Within MS1, the (101) surface of ScHfAg$_4$ [P4/mmm] (13.0-Å-thick slab) is found to have a work function of 4.32 eV.